First-principles data

Crystal	Space group	Method	Remark	Formation energy [eV per atom]
Cu2 La1 Lu1 O4	#164	HSE	-	-2.46
C2ZnN2S2	P21/c	HSE06+D3(BJ)	-	0.11
C2 Ta1 W1	#25	r2SCAN-L	-	-0.23
O4 Sb1 Sc1	#65	vdW-DF-cx	doubtful: it includes the strain energy of another functional's geometry	-2.35